Calculated properties

(103) NiTe3 surface (Pnnm, orthorhombic), no spin by r2SCAN+rVV10 → surface formation energy 0.42 J m-2
(111) La4MgNi surface (F-43m, cubic), no spin by GGA-PBEsol → surface formation energy 0.90 J m-2
SnSe2 (tin diselenide) (P-1, triclinic), (010) slab by r2SCAN+rVV10 → surface formation energy 0.17 J m-2
(001) Zn4TeSe2S surface (I-42m, tetragonal) by r²SCAN → surface formation energy 0.56 J m-2
(01-1) Ca8Mn15CoP16 surface (P1, triclinic) by r²SCAN (remark: may be polar) → surface formation energy 1.28 J m-2
RhPt3Sb4 (P2/m), (010) surface by r²SCAN → surface formation energy 0.80 J m-2
CrB (chromium monoboride) (Cmcm, orthorhombic), (111) slab by r²SCAN → surface formation energy 2.84 J m-2
K3Ba(CN2)(OCN)3 (P1), (1-12) surface by r²SCAN → surface formation energy 0.29 J m-2